compound	case	functional	remark	segregation energy relative to a substitutional site in bulk Ru (negative = favorable segregation) [eV]
hcp Ru (101̄1)[12̄10] symmetric tilt grain boundary containing Zn	Ru-site substitution at the loosest site, GB area per solute 0.66 nm²	r2SCAN	this method missed its lab check	-0.11